DFT results

[r2SCAN+rVV10] Cu2PO4 in C2/c, monoclinic: formation energy from the elements = -1.58 eV/atom